Calculated properties

1. ordered Ge$_{0.375}$Sn$_{0.5}$Si$_{0.125}$ (Cm): PW91 (remark: doubtful: it includes the strain energy of another functional's geometry) enthalpy of mixing ΔH$_{mix}$ from the Cm end members Ge$_{3}$Si$_{5}$ and Ge$_{3}$Sn$_{5}$ 33.53 meV atom⁻¹
2. ordered Ge$_{0.375}$Sn$_{0.25}$Si$_{0.375}$ (Cm): GFN1-xTB (tight binding) enthalpy of mixing ΔH$_{mix}$ from the Cm end members Ge$_{3}$Si$_{5}$ and Ge$_{3}$Sn$_{5}$ -14.60 meV atom⁻¹